{"formula": "monoclinic FeIr2", "sg": "C2/c", "case": "V_Ir× center (next to 4 Fe and 8 Ir), supercell of 48 atoms, under iron-rich conditions", "xc": "DFT (r2SCAN)", "E_f [eV]": 1.65}
{"formula": "orthorhombic BaGa2Si2(100) slab", "sg": "Cmcm", "case": "6.4 Å slab", "xc": "hybrid DFT (HSE06)", "density of electronic states g(E) within roughly 0.2 eV on either side of the Fermi level [states/eV per atom]": 0.355}
{"formula": "triclinic Pt5S4Se3Te3", "sg": "P1", "xc": "rVV10", "density of electronic states g(E) within roughly 0.4 eV on either side of the Fermi level [states/eV per atom]": 0.293}
{"formula": "tetragonal Ni2AuZn(100) slab", "sg": "I-4m2", "case": "3.7 Å slab", "xc": "DFT (r2SCAN)", "remark": "doubtful: it includes the strain energy of another functional's geometry", "E_surf [J/m2]": 1.58}
{"formula": "Co2PdNi4", "sg": "R-3m", "xc": "r2SCAN+rVV10", "calculated band gap [eV]": 0.00}
{"formula": "rhombohedral Ba3W2O9", "sg": "R-3c", "xc": "mBJ", "calculated widest gap in the density of states around EF [eV]": 4.580, "calculated energy of the lowest unoccupied state relative to the highest occupied state [eV]": 4.580}
{"formula": "orthorhombic Cu2SiSSe2(100) slab", "sg": "Cmc21", "case": "5.7 Å slab", "xc": "DFT (r2SCAN)", "E_surf [J/m2]": 0.22}
{"formula": "TiIr2", "sg": "Cmmm", "case": "(100) surface, 5.8 Å film", "xc": "DFT (PBEsol)", "E_surf [J/m2]": 3.32}
{"formula": "monoclinic MgInF5", "sg": "C2/c", "case": "Pb_In center, 1/4 substitution", "xc": "TASK", "calculated widest gap in the density of states around EF [eV]": 4.390, "calculated energy of the lowest unoccupied state relative to the highest occupied state [eV]": 0.811}
{"formula": "trigonal TlCoBiCl6(11-20) slab", "sg": "P312", "case": "10.0 Å slab", "xc": "DFT (r2SCAN)", "remark": "doubtful: the cell isn't fully relaxed", "electron affinity χ [eV]": 4.99}
{"formula": "tetragonal TaPt4Zn3", "sg": "P4/mmm", "case": "Ga_Zn center (site 2 of 2), doped with 16.7% gallium", "xc": "r2SCAN+SOC", "density of electronic states g(E) within roughly 0.4 eV on either side of the Fermi level [states/eV per atom]": 0.334}
{"formula": "tetragonal Mg2LaZn4", "sg": "I4/mmm", "case": "La_i× center, 28-atom supercell, referenced to the pure elements", "xc": "optB86b-vdW", "remark": "doubtful: it includes the strain energy of another functional's geometry", "E_f [eV]": 4.81}